First-principles data

At the r2SCAN+U level, MoInSr₂O₆ (No. 14) shows an electron effective mass along a direction 3° from [100] of 2.8 m0, a me* along b of 2.8 m0 and an electron effective mass at 3° from the normal to the ab plane of 7.7 m0.
At the r2SCAN+rVV10 level, CH₅BN₂S (No. 62) shows a me* along a of 0.59 m0, an effective electron mass in the c direction of 0.81 m0 and a me* along b of 1.2 m0.
According to r²SCAN, Hf₄GdLa₃O₁₄ (No. 166) has a me* in the ab plane of 16 m0 and an effective electron mass in the c direction of 8.9 m0.
At the r2SCAN+rVV10 level, C₇H₆Cl₂N₂S (No. 2) shows an electron effective mass along a direction 21° from [100] of 2.3 m0, a me* at 16° from [110] of 5.0 m0 and an electron effective mass at 11° from the normal to the ab plane of 19 m0.
At the r²SCAN level, Ag₄TeO₅ (No. 87) shows a me* in the ab plane of 0.71 m0 and an effective electron mass in the c direction of 0.23 m0.
According to r2SCAN+U, ScNiAg₂F₇ (No. 44) has a me* along a of 0.60 m0, a me* along b of 0.61 m0 and an effective electron mass in the c direction of 0.62 m0.
According to r2SCAN+rVV10, Tl₂NaKI₄ (No. 10) has a me* at 3° from [101] of 0.34 m0, an effective mass of electrons in the [101̄] direction of 0.80 m0 and a me* along b of 0.86 m0.
According to r2SCAN+U, ZnMn₃P₄O₁₄ (No. 14) has a me* along b of 0.52 m0, an electron effective mass along a direction 11° from [100] of 0.54 m0 and an electron effective mass at 11° from the normal to the ab plane of 0.60 m0.